DFT results

HSE06 on r²SCAN geometries gives an In atom (bonded to 6 O at 2.10 to 2.35 Å) in amorphous InGaZnO4 of low density (5.53 g/cm³) (defect-free, quenched sample 1) (remark: such values missed their lab check, which had only other elements; a learned potential made the glass) a ¹¹⁵In NQCC (C_Q) of 244 MHz. LAK on r²SCAN geometries predicts that an In atom (with a share of the trapped electrons; neighbours O at 2.09, 2.15, 2.32 and 2.36 Å; nearest metal Ga at 2.67 Å; 1.62 Å from the defect) at an O vacancy (charge 0; the missing O was bonded to 1 In, 2 Ga and 1 Zn; nearest metals Ga at 1.6 Å, In at 1.6 Å, Zn at 1.9 Å, Ga at 3.2 Å and Ga at 3.2 Å) in amorphous In-Ga-Zn oxide (In:Ga:Zn = 1:2:1) (remark: such values missed their lab check, which had only other elements; a learned potential made the glass; includes a lasting rearrangement of the glass; the sign means little, as η is near 1) has a ¹¹⁵In NQCC (C_Q) of 245 MHz and an EFG asymmetry parameter η of 0.94. HSE06 on r²SCAN geometries predicts that an In atom (with a share of the trapped electrons; neighbours O at 2.20, 2.28, 2.29 and 2.31 Å; nearest metal Zn at 2.73 Å; 1.7 Å from the defect) at an O vacancy holding one H (charge -1; as H on metal; the missing O was bonded to 3 In and 1 Zn; nearest metals In at 1.7 Å, Zn at 2.0 Å, Zn at 2.2 Å, Zn at 2.7 Å and Zn at 3.0 Å) in amorphous In-Zn oxide (In:Zn = 1:3) (remark: such values missed their lab check, which had only other elements; a learned potential made the glass; it may ionize in a larger cell; metals trap two of the electrons, and in HSE06 such forms are almost never as stable as charge +1) has a ¹¹⁵In NQCC (C_Q) of -219 MHz and an EFG asymmetry parameter η of 0.53. LAK on r²SCAN geometries predicts that an In atom (bonded to 6 O; 3.89 Å from the defect) at an O vacancy holding two H (charge 0; as two H on metals; the missing O was bonded to 2 In and 1 Zn; nearest metals In at 2.1 Å, In at 2.1 Å, Zn at 2.2 Å, In at 3.2 Å and Zn at 3.2 Å) in amorphous phase of In-Ga-Zn-O with 5:1:3 cation stoichiometry (remark: such values missed their lab check, which had only other elements; a learned potential made the glass) has a ¹¹⁵In NQCC (C_Q) of 160 MHz.